DFT results

When the reaction O2* → 2 O* on Ir(111) precovered with 7.8 CO per nm² (1.03 nm² cell) is calculated with RPBE//rev-vdW-DF2, the forward barrier E_a,fwd, referenced to the adsorbed reactant is 0.20 eV, the activation energy of the reverse reaction from the separately adsorbed products is 2.16 eV and the transition-state energy relative to that on the clean surface, both referenced to the gas phase is 0.67 eV. When the reaction CH3CH(CH3)OH* → CH3CH(CH2)OH* + H* on Mo(110) precovered with 4.5 N(CH3)2 per nm² (1.12 nm² cell) is calculated with RPBE//rev-vdW-DF2 (remark: the layer rearranges into a higher form than its reference, and a lower one may exist; the reactant is unbound in this method, so this means little), the forward barrier E_a,fwd, referenced to the adsorbed reactant is 2.35 eV. When the reaction Si3H8* → SiH3SiH2SiH2* + H* on Si-terminated CoSi2(111) precovered with 1.8 PF3 per nm² (1.12 nm² cell) is calculated with rev-vdW-DF2 (remark: this method missed its lab check on clean surfaces' barriers), the forward barrier E_a,fwd, referenced to the adsorbed reactant is 0.53 eV, the activation energy of the reverse reaction from the separately adsorbed products is 1.32 eV and the apparent activation barrier, referenced to the gas-phase reactant is -0.08 eV. We ran optB88-vdW//rev-vdW-DF2 on the reaction Ru(acac)2(CO)2* → Ru(acac)(CO)2* + acac* on Al-terminated RuAl(100) precovered with 1.9 acac per nm² (1.61 nm² cell, acac: acetylacetonate) (remark: the same calculation in rev-vdW-DF2 missed its lab check on clean surfaces' barriers; an adsorbed state may be short-lived; the barrier may be far too high, as the path may not begin at the reactant's lowest pose) and found that its forward barrier E_a,fwd, referenced to the adsorbed reactant is 1.47 eV.